Calculated properties

D019 MoCo$_3$ (space group P6$_3$/mmc, No. 194), Mn$_\text{Mo}$, 1 of 6 replaced by r2SCAN -> cell parameter a 5.052 Å, unit-cell parameter c 4.078 Å, average distance from the impurity site to the 12 nearest atoms 2.533 Å, ΔV/V (per-atom volumes) -0.664 %
iron(II,III) oxide (space group Amm2, No. 38), Al$_\text{Fe}$ (site 1 of 2), 1 of 18 replaced by r2SCAN -> cell parameter a 9.835 Å, unit cell dimension b 2.773 Å, unit-cell parameter c 9.811 Å, average distance from the impurity site to the 6 nearest atoms 2.007 Å, ΔV/V (per-atom volumes) -0.555 %